{"formula": "RbVCl3", "sg": "P63/mmc", "xc": "r2SCAN", "r2SCAN saturation magnetization μ_0M_s [T]": 0.00}
{"formula": "Br5 Mo1 Tl3", "sg": "C2/m", "xc": "r²SCAN+U", "ρ_calc [g/cm³]": 5.63}
{"formula": "Co2 P2 Ru1 Tc1", "sg": "Pmn21", "xc": "r2SCAN", "max. atomic moment [μB]": 0.99, "volume magnetization μ_0M [T]": 0.51, "absolute value of the spin polarization at E_F [%]": 72, "energy gain of the FM state over the most stable alternative spin configuration [meV per magnetic atom]": 23}
{"formula": "B2 Ti2 Zn1", "sg": "Cmmm", "xc": "PBE", "average volume per atom [Å³ per atom]": 11}
{"formula": "Cu1 Mn1 S4 V1", "sg": "P-42c", "xc": "r2SCAN", "formation energy per atom [eV/atom]": -0.8}
{"formula": "K2FeAlO4", "sg": "Pc", "xc": "PBE", "formation energy per atom [eV/atom]": -2.0}
{"formula": "Cr1 Mn3 Se4", "sg": "Pmn21", "xc": "r2SCAN", "formation energy per atom [eV/atom]": -0.8}
{"formula": "As2 Cr4 Re1 V1", "sg": "P-4m2", "xc": "PBE", "average volume per atom [Å³ per atom]": 13}
{"formula": "As1 F1 Sr2", "sg": "Pnma", "xc": "PET-MAD, harmonic (on a structure that the potential relaxed and DFT didn't)", "wavenumber of the lowest-lying q = 0 optical phonon computed with an ML potential (negative for an unstable mode) [cm-1]": 33, "ML-potential frequency of the top Gamma-point phonon excluding the LO shift [cm-1]": 307, "minimum phonon frequency over cell-doubling q-points with a machine-learned interatomic potential (negative values denote imaginary frequencies) [cm-1]": 16, "wavenumber of the largest imaginary mode from a machine-learned force field (written as negative, 0 if absent) [cm-1]": 0, "upper limit of the phonon spectrum predicted by an ML potential [cm-1]": 334, "average phonon frequency from a machine-learning interatomic potential [cm-1]": 153}
{"formula": "Sc1 U2", "sg": "P6/mmm", "xc": "r2SCAN", "formation energy per atom [eV/atom]": 0.2}
{"formula": "Ti3Fe9Si4", "sg": "P4/mmm", "xc": "r2SCAN", "average volume per atom [Å³ per atom]": 11}
{"formula": "zincblende cobalt monoxide", "xc": "r2SCAN", "ρ_calc [g/cm³]": 5.46, "E_coh [eV/atom]": 4.90, "measured": "CoO (Fm-3m): density 6.5 g/cm³ (298 K), cohesive energy 4.725 eV per atom (standard enthalpy of atomisation at 298 K)"}